* rhombohedral GdScO2 (R-3m, no. 166), using the LuScO2 cell parameters: PBEsol avg. NN distance rNN 2.035 Å, average distance from the Gd site to its 6 nearest neighbors 2.257 Å